Calculated properties

Q: What does rev-vdW-DF2 give for SiH2I2 adsorbed on Si-terminated CoSi2(111) precovered with 3.6 CO per nm² (1.12 nm² cell)?
A: The length of the longest I-Si bond within the adsorbed species is 2.46 Å and the length of the Si–H bond in the adsorbed state is 1.49 Å.